First-principles data

Within RPBE, Zn-for-Al substitution at the Σ5 (310)[001] symmetric tilt grain boundary in RuAl of CsCl type (one solute atom per 0.84 nm²) (remark: not checked against measurements) is found to have a free-surface minus interface segregation energy per solute atom (Rice-Wang, negative = embrittling), with the most stable site on either fracture surface of -0.19 eV.

B substituting for Si at the (112)[1-10] symmetric tilt grain boundary in C11b WSi2 (one solute atom per 0.82 nm²) was studied in DFT-PBEsol (remark: not checked against measurements), where its free-surface minus interface segregation energy per solute atom (Rice-Wang, negative = embrittling), with the most stable site on either fracture surface equals 1.22 eV.

Within DFT-r2SCAN, W dopant at the coincidence-matched Ru(0001)–Ti(0001) heterointerface (one solute atom per 1.01 nm², matched at 16:13 surface cells, rotated by 13.9°, Ti strained by 2.2% and 2.2%) (remark: this method missed its lab check; an idealized interface, with no sites tried inside the Ti; the conductor would break within itself first) is found to have a Rice-Wang ΔW<sub>sep</sub> per solute, solute retained on the cleaved Ru surface (< 0 embrittling) of -0.35 eV and a change in the Griffith work of interfacial separation due to the solute (solute on the Ru fracture surface) of -0.06 J/m².

Within DFT-PBEsol, zinc substituted for silicon at the (112)[1-10] symmetrical tilt grain boundary in C11b-structured MoSi<sub>2</sub> (one solute atom per 0.82 nm²) (remark: not checked against measurements) is found to have a free-surface minus interface segregation energy per solute atom (Rice-Wang, negative = embrittling), with the most stable site on either fracture surface of -0.27 eV.

Within DFT-PBEsol, H segregated at the Σ5 (310)[001] symmetric tilt grain boundary in bcc Mo (one solute atom per 0.78 nm²) (remark: only its sign in r2SCAN was checked against measurements) is found to have a free-surface minus interface segregation energy per solute atom (Rice-Wang, negative = embrittling), with the most stable site on either fracture surface of -0.47 eV.

tungsten at the coincidence-lattice interface of rhodium (111) with the (0001) face of β-phase Si<sub>3</sub>N<sub>4</sub> (one solute atom per 1.56 nm², matched at 25:3 surface cells, rotated by 30°, Si3N4 strained by 2% and 2%) was studied in DFT-r2SCAN (remark: this method missed its lab check; an idealized interface, with no sites tried inside the Si3N4; the host has moments that may be an artifact; may not be fully relaxed; includes a transfer of charge that parted faces wouldn't have), where its Rice-Wang embrittlement energy per solute atom, signed negative for embrittlers and positive for cohesion enhancers, solute ending up on the Si<sub>3</sub>N<sub>4</sub> fracture surface equals 3.61 eV and its change in work of separation per unit area, solute on the Si<sub>3</sub>N<sub>4</sub> fracture surface equals 0.37 J/m².

interstitial N at the coincidence interface of IrAl(110) with Ta-terminated WC-type TaN(0001) (one solute atom per 1.14 nm², matched at 9:16 surface cells, rotated by 5.9°, TaN strained by -0.4% and -4.2%) was studied in DFT-PBEsol (remark: the same calculation in r2SCAN missed its lab check; an idealized interface, with no sites tried inside the TaN; the conductor would break within itself first), where its Rice-Wang embrittlement energy per solute atom, signed negative for embrittlers and positive for cohesion enhancers, solute ending up on the TaN fracture surface equals -1.98 eV.

P at the symmetric [1-100] tilt grain boundary with (11-23) boundary plane in hcp Ru (one solute atom per 0.83 nm²) was studied in RPBE (remark: only its sign in r2SCAN was checked against measurements), where its Rice-Wang strengthening energy per solute atom (positive = strengthening, negative = embrittling), solute left at its as-cleaved site equals -1.46 eV.